First-principles data

## Y2IrSi2 [C2/m]
optB86b-vdW results
density of states within about 0.4 eV of the Fermi energy: 0.604 states/eV per atom